Calculations on B2Si13Sn15 (Cm) (pair in the close arrangement) with DFT-PBE (remark: doubtful) yield an E_int of the pair (< 0 for attraction) of 0.250 eV.

Calculations on a sheet of Si3H (with Br for the outermost H) with HSE06@PBE yield a theoretical bandgap of 1.32 eV.

Calculations on the (100) facet of GaIn5Pt3 (I-4m2) (9.1 Å slab) with AM05 yield a D(E) averaged from about 0.2 eV below to about 0.2 eV above E_F of 0.449 states/eV per atom.

With DFT-PBEsol, we obtain for the (100) surface of WAs2 (C2/m) (16.0 Å film) (remark: doubtful: it includes the strain energy of another functional's geometry) a specific surface energy of 1.36 J m⁻².

Calculations on the neutral point defect V(Te) (site 3 of 3) in a sheet of Ga2TeSe (36-atom cell, chemical potentials of the pure elements) with revPBE (remark: doubtful: it includes the strain energy of another functional's geometry) yield an E_f of 1.99 eV.

With LAK, we obtain for a neutral Rh vacancy in LiRhAl2 (Fm-3m) (32-atom cell, from the pure elements) (remark: doubtful: it includes the strain energy of another functional's geometry) an E_f of 3.36 eV.

Calculations on PdAg3 (Pm-3m) with PET-MAD-S 1.6 (machine-learned potential) yield a formation energy from the elements of -0.06 eV atom⁻¹.

Calculations on MoWSe4 (C2/m) with PBE+D3(BJ) yield a formation energy from the elements of -0.62 eV atom⁻¹.